Calculated properties

1. amorphous InGaZnO4 of low density (5.53 g/cm³), O atom (bonded to 1 In, 1 Ga and 1 Zn; 2.71 Å from the defect) at an O vacancy holding one H (charge +1; as H on metal; the missing O was bonded to 1 Ga and 2 Zn; nearest metals Zn at 2.1 Å, Ga at 2.2 Å, Zn at 2.5 Å, Zn at 3.3 Å and Ga at 3.8 Å): LAK on r²SCAN geometries (remark: such values missed their lab check; a learned potential made the glass; includes a lasting rearrangement of the glass) ¹⁷O NMR quadrupolar coupling parameter C_Q 5.08 MHz